crystal & case & functional & remark & transition-state Bader charge of the reacting indium atom [e] & transition-state Bader charge of the reacting phosphorus atom [e] & transition-state Bader charge of the reacting oxygen atom [e] & transition-state Bader charge of the reacting hydrogen atom [e] \\
\hline
bare (110) face of InP & reaction H2O(g) → OH* + H* (dissociative adsorption; OH goes to the In atom and H to the P atom) at two top atoms that surface each other across a trough (bare In and bare P), periodic cell with a 1.47 nm² cross section & r2SCAN+rVV10 & charges from the smooth valence density & 1.11 & -0.65 & -1.26 & 0.13 \\